First-principles data

* MoCo4Rh2Ga (space group P4/mmm): DFT (LDA) (remark: doubtful: it includes the strain energy of another functional's geometry) MoRh6Ga–MoCo6Ga mixing energy (P4/mmm endmembers as reference) 33.88 meV per atom